Simulation summary

r2SCAN meta-GGA gives the (110) surface of zincblende Si0.5Ge0.5 (9.8 Å film, hydrogen-capped) a nucleus-to-nucleus film thickness excluding hydrogen atoms of 7.786 angstrom and a minimum pair distance r_min (H atoms omitted) of 2.383 angstrom.

r2SCAN meta-GGA predicts that the (110) surface of Ge (6.1 Å film, hydrogen-capped) has a nucleus-to-nucleus film thickness excluding hydrogen atoms of 3.926 angstrom and a minimum pair distance r_min (H atoms omitted) of 2.436 angstrom.

DFT (PBE) gives the (111) surface of Si (9.5 Å film, hydrogen-capped) a nucleus-to-nucleus film thickness excluding hydrogen atoms of 7.038 angstrom and a minimum pair distance r_min (H atoms omitted) of 2.359 angstrom.

DFT (PBEsol) gives the (001) surface of α-Sn (16.3 Å film, hydrogen-capped) a nucleus-to-nucleus film thickness excluding hydrogen atoms of 14.57 angstrom and a minimum pair distance r_min (H atoms omitted) of 2.808 angstrom.